PBE+D3(BJ) predicts that TaNbS2Te2 (P-6m2) (remark: doubtful) has a density of states N(E) averaged over approximately EF ± 0.4 eV of 0.803 states/eV per atom.